CuNiO5P [C2/m, No. 12], compare: mixture by PBE against the same mixture → PBE energy relative to the mixture of competing phases 22 meV/atom